DFT results

* tetragonal ScMn₂Pd₉ (P4/mmm): r²SCAN+DMFT at 600 K with a fixed double counting, paramagnetic, with an assumed rate for phonons (remark: sensitive to the assumed scattering) DMFT Seebeck coefficient at 600 K 13 μV/K